Calculated properties

compound	symmetry	case	method	remark	result
gas-phase DEA reaction SiH₂BrI + e⁻ → SiHBrI⁻ + H	-	-	B2GP-PLYP-D3(BJ)//ωB97X-D3(BJ)	not checked against measurements	thermodynamic threshold (T = 0 K) 1.05 eV
SiBrN(CH₃)₂* → N(CH₃)₂* + SiBr* on Si-terminated tetragonal WSi₂(112)	-	-	optB88-vdW//rev-vdW-DF2	the same calculation in rev-vdW-DF2 missed its lab check	forward activation barrier from the adsorbed reactant 0.15 eV
the gas-phase reaction Pt(CO)3(py) → Pt(CO)2(py) + CO	-	py: pyridine	r2SCAN-D4//PBE0-D3(BJ)	not checked against measurements	bond-breaking enthalpy at 298 K 81.3 kJ/mol
alpha-aluminum oxide	R-3c, no. 167	carbon-for-aluminum substitution, charge +2, spin 1/2, about C1 symmetry, nucleus: Al with 6 O at 1.85 to 1.97 Å, 3.36 Å from the atom with the most spin	HSE06 hybrid DFT	-	²⁷Al CQ 1.98 MHz; electric field gradient asymmetry parameter 0.57; spin density integrated over the atom's Voronoi cell 0.000 electrons; PAW-sphere s spin population of the atom -0.001 electrons; p contribution to the site's PAW-sphere spin magnetisation -0.001 electrons
gaseous HfBr4	-	name: hafnium tetrabromide	B2GP-PLYP-D3(BJ)//ωB97X-D3(BJ)	not checked against measurements	first vertical ionization energy 10.69 eV; adiabatic ionization potential 10.44 eV; vertical electron affinity (VEA) 0.70 eV; adiabatic electron affinity 1.20 eV; VDE (anion) 2.07 eV
interstitial O in amorphous In-Ga-Zn oxide (In:Ga:Zn = 2:1:1)	-	at a site where it rests at charge 0 as a peroxide ion, with O bonded to In at 2.25 Å, In at 2.34 Å, and O bonded to In at 2.23 Å, In at 2.29 Å, In at 2.30 Å	HSE06 (relaxed in HSE06)	a learned potential made the glass; not checked against measurements, and a related check on crystals missed; one site in one model; a lower form of another sort isn't counted	correlation energy U including structural relaxation -0.79 eV
attack of H₃PO₄(aq) that breaks the Si–N bond of Si(NH₂)₃-NHSi(OH)₃ (a cluster representing silicon nitride)	-	3 extra explicit H2O, [etchant] = 1 M, associative pathway	PBE0-D3(BJ)/SMD//B3LYP-D4	this method missed its lab check	free energy of the pre-reaction complex with respect to the isolated reactants at 25 °C -33.1 kJ/mol; activation free energy ΔG‡ from the isolated reactants to TS1 at 25 °C (H transfer with formation of the Si-O bond) -1.5 kJ/mol; ΔG(INT1, adduct) at 25 °C relative to separated reactants -85.5 kJ/mol; ΔG of TS2 vs. separated reactants (H transfer, 25 °C) -40.1 kJ/mol; free energy of intermediate 2 (an adduct) with respect to the isolated reactants at 25 °C -56.8 kJ/mol; Int3 adduct free energy vs. free reactants (25 °C) -59.7 kJ/mol
gaseous octafluorocyclobutane (C4F8)	-	C atom (bonded to 2 F and 2 C; one of 4 alike), isolated molecular species	r2SCAN+rVV10	-	smallest bond length d(C–F) 1.33 Å; maximum C–F bond length 1.34 Å; d_C-C 1.57 Å
lone Cu ad-atom directly on RuAl(110), with no layer in between	-	-	RPBE	the same calculation in r2SCAN+rVV10 missed its lab check on metal adatoms	adsorption energy relative to the free atom (negative = bound) -2.677 eV
diamond cubic silicon	Fd-3m, no. 227	carbon-platinum pair (Cᵢ–Pt_{Si}), net charge +1, electron spin 1/2, roughly Cs local symmetry	DD-PBE0 on HSE06 geometries	-	summed spin population Σρ(C) 0.50 electrons; summed spin population Σρ(Pt) 0.01 electrons; summed spin population Σρ(Si) 0.49 electrons
loss of one H atom from adsorbed SiH₃F to the surface, forming SiH₂F* and H*, on Si-terminated NiSi₂(111)	-	-	harmonic transition-state theory on optB88-vdW//rev-vdW-DF2	the same calculation in rev-vdW-DF2 missed its lab check on barriers	base-10 logarithm of the forward reaction rate constant in s⁻¹ at 200 °C 3.9; base-10 logarithm of the forward reaction rate constant in s⁻¹ at 300 °C 5.3; base-10 logarithm of the forward reaction rate constant in s⁻¹ at 400 °C 6.3; log10 of the reverse reaction rate per site in s⁻¹ at unit coverages and 300 °C 0.3; log10 of the reactive uptake coefficient per gas-surface collision at T = 300 °C -7.2
the reaction CCCH2O* → CH2CC* + O* on Cu(111)	-	-	r2SCAN+rVV10//rev-vdW-DF2	not checked against measurements	ΔE of reaction with adsorbates at infinite separation 0.05 eV
hcp Ru(0001) / D513 Ni2Al3(11-20) junction	-	listed bottom to top, common cell with 11:2 surface unit cells, peak strain 2.3%, successive crystals' close-packed directions rotated 2°	r2SCAN meta-GGA	this method missed its lab check; an idealized interface	Wad of the Ru/Ni₂Al₃ interface with Ru below 4.00 J/m²
O vacancy in the vicinity of the a-Al₂O₃/a-ZrO₂ interface	-	0.1 Å into the amorphous Al2O3 from interface 1, total charge 0, reaction: the O vacancy + H2 → 2 H on its cations	r2SCAN meta-GGA	one path at one site in one model; the H2 is bound to the site; not checked against measurements	final-state energy relative to the isolated neutral site and gas-phase H₂ -0.67 eV
reaction of BBr₃ with HCl to form BBr₂Cl and HBr in the gas phase	-	-	ωB97M-V//ωB97X-D3(BJ)	-	heat of reaction ΔH at 298 K -12.1 kJ/mol; ΔrG(100 °C, 1 bar) -15.7 kJ/mol; ΔrG(200 °C, 1 bar) -16.7 kJ/mol; ΔrG(300 °C, 1 bar) -17.7 kJ/mol; ΔrG(400 °C, 1 bar) -18.7 kJ/mol
amorphous InGaZnO4	-	O atom (bonded to 2 In and 1 Zn; to 3 In and 1 Zn without the defect; 2.26 Å from the defect) at interstitial H (charge -1; as a hydroxyl; nearest metals Ga at 2.7 Å, In at 2.8 Å, In at 2.8 Å, Zn at 2.9 Å and In at 2.9 Å)	LAK on r2SCAN geometries	such values missed their lab check; a learned potential made the glass; it may ionize in a larger cell; metals trap two of the electrons, and in HSE06 such forms are almost never as stable as charge +1	¹⁷O quadrupolar coupling constant C_Q 4.19 MHz
the reaction Ta(NH)Cl4* → Ta(NH)Cl3* + Cl* on N-terminated ε-TaN(10-11)	-	-	RPBE//rev-vdW-DF2	this method puts whole depositions too far uphill; a bond is so stretched that an adsorbate may be little more than its pieces	ΔE of reaction with adsorbates at infinite separation -1.51 eV
bare Ru(0001)	-	C atom (bonded to H, 2 C and Ru; one of 5 alike) of intact adsorbed Ru(EtCp)2, coverage 0.99 per nm²	r2SCAN on r2SCAN+rVV10 geometries	at best metastable, as a reacted form is lower	Bader effective charge of carbon in the ground state -0.08 e; spread of initial-state C 1s binding-energy shifts over like sites (maximum minus minimum) 0.19 eV
Nb substituting for one Si atom at a depth of 1.5 Å in Si-terminated CoSi₂(111)	-	-	RPBE on rescaled rev-vdW-DF2 geometries	the same calculation in rev-vdW-DF2 missed its lab check on pure metals; the thin clean slab is slightly more stable with its upper planes slid	substitution energy E_sub (Nb on the Si site, elemental solid reference states) 0.48 eV; ΔE_seg (this site minus the equivalent site at 6.1 Å depth) 0.06 eV
the reaction CCHCH(O)CH2CC* + O* → CCCH2CH(O)CC* + OH* on W(110)	-	-	harmonic transition-state theory on rev-vdW-DF2	this method missed its lab check on barriers	log10 of the forward rate constant in s⁻¹ at 200 °C, per site at unit coverages -6.0; log10 of the forward rate constant in s⁻¹ at 300 °C, per site at unit coverages -2.6; log10 of the forward rate constant in s⁻¹ at 400 °C, per site at unit coverages -0.2; log10 of the reverse reaction rate per site in s⁻¹ at unit coverages and 300 °C 6.6
gas-phase DEA reaction SiF₂(OH) + e⁻ → SiF(OH)⁻ + F	-	-	CCSD(T)//ωB97X-D3(BJ)	not checked against measurements	thermodynamic threshold (T = 0 K) 4.60 eV
amorphous HfO₂ with 6.7 OH per 100 Å² of surface	-	reaction HfCp2Cl2 → Hf(C5H5)2Cl* + Cl* (HfCp2Cl2 = dichlorobis(cyclopentadienyl)hafnium), supercell area of 1.19 nm²	optB88-vdW//r2SCAN+rVV10	not checked against measurements; one patch of a glass that a learned potential made	reaction energy to the adsorbed products, relative to the separated reactants -1.39 eV
Si-N bond breaking by H2O, with assistance from H₃PO₄, in the water-solvated Si(OH)₃-NHCH₃ cluster model of SiCN	-	3 extra explicit H2O, [etchant] = 1 M, associative pathway	B3LYP-D4/C-PCM	this method missed its lab check; ωB97M-V's Si-N barriers are far below those from measured etch rates	Gibbs free energy increase at 25 °C between the two points that define the ωB97M-V barrier 31.9 kJ/mol
ZrO₂, tetragonal, S.G. P42/nmc, cation sites 12.5% Y and 12.5% Nb	-	fully relaxed, single Zr₂₄Y₄Nb₄O₆₄ SQS	HSE06 on r2SCAN+rVV10 geometries	the same calculation in r2SCAN+rVV10 missed its lab check	energy above the polar orthorhombic phase (Pca2_1) -21.0 meV per formula unit
SiO2 on Si(001) (model 3)	-	Si atom (bonded to 1 O at 1.64 Å and 3 Si at 2.33 to 2.35 Å; 2.9 Å from the defect's centre; 2.4 Å into the Si from the interface) at a regular Si-Si bond with added F (charge -1; 0.4 Å into the Si from the interface) in a stack	r2SCAN ΔSCF on HSE06 geometries	atoms' shifts narrowly missed their lab check; one small model of the interface; the passivant doesn't stay bonded at the defect; the named bond stays whole, and another breaks; the frozen core made Si's shifts 12% too large in test molecules	XPS binding-energy shift of Si 2p from the same atom's defect-free value -0.31 eV
Si₂Ge≡Si• centre near the interface of SiO₂ on Si₀.₇₅Ge₀.₂₅(110) pseudomorphically strained to Si	-	0.8 Å into the Si0.75Ge0.25 from interface 2, total charge 0, reaction: Si• + H2 → Si-H + H	HISS + transition-state theory with a kT/h prefactor	one path at one site in one model; the released atom ends up bonded, not free; the same calculation in HSE06 missed its lab check	log10(k_forward [s⁻¹]), ZPE included, at 125 °C -0.6; log10(k_forward [s⁻¹]), ZPE included, at 400 °C 5.1; log10 kr (s⁻¹, ZPE-corrected, T = 125 °C) 8.9; log10 kr (s⁻¹, ZPE-corrected, T = 400 °C) 10.8
CH₄ adsorbed on the Mo/N-terminated (001) surface of β-Mo₂N	-	-	RPBE//rev-vdW-DF2	the same calculation in rev-vdW-DF2 missed its lab check	adsorption energy, with more negative values meaning stronger binding 0.19 eV
near-interface V_O, monoclinic HfO₂(001) on amorphous SiO₂	-	0.5 Å from interface 2 in m-HfO₂	r2SCAN meta-GGA	one site in one model; one charge is only metastable; the same calculation in HSE06 missed its lab check	thermodynamic transition level ε(-1/-2) referenced to the valence band maximum of monoclinic HfO₂ 4.96 eV
protonolysis reaction TaF₅ + (CH₃)₂NNH₂ → Ta(CH₃N(CH₃)NH)F₄ + HF in the gas phase	-	-	PW6B95-D3(BJ)//ωB97X-D3(BJ)	the same calculation in ωB97M-V missed its lab check on transition metals' reaction enthalpies	heat of reaction ΔH at 298 K 11.9 kJ/mol
gaseous InMe(vinyl)	-	name: methyl(vinyl)indium	ωB97M-V//ωB97X-D3(BJ)	-	In 5p character of the vertically ionized orbital 39 %; In 5s character of the vertically ionized orbital 26 %; C 2p character of the vertically ionized orbital 19 %; C 2s character of the vertically ionized orbital 4 %; H 1s character of the vertically ionized orbital 4 %; weight of the vertical-ionisation hole orbital outside the span of the occupied free-atom shells 7 %
hydrogenated amorphous silicon carbide (SiC:H) with 42% H (modelled as Si40C44H60)	-	one Xe atom, at one cell's bottleneck, in a ring of 10 Si and 10 C atoms, centred 1.31 Å from the nearest atom of the undisturbed glass, closest contact Xe to H 2.27 Å	rev-vdW-DF2 on r2SCAN+rVV10 geometries	not checked against measurements; the glass is a bond-switching model	permeation barrier (highest point on the lowest-barrier path through the glass, relative to the free gas) 3.58 eV; migration barrier from the lowest-energy site to the highest saddle point on the most favorable path through the glass 3.97 eV
ditantalum nitride (Ta₂N)	P-3m1, no. 164	Mo randomly substituted for Ta, 5% of Ta sites, equivalent to 3.0 per 100 total lattice sites	DFT (PBEsol)	-	r.m.s. atomic displacement √⟨u²⟩ relative to the lattice sites 0.03 Å; largest principal strain against the perfect crystal at equal volume (in any cell, uncertain by up to 2 points) 0.4 %